GaMe adsorbed on bare Cu(111), undissociated, 1.14 molecules/nm² / rev-vdW-DF2 / shortest bond from adsorbate Ga to surface Cu 2.43 Å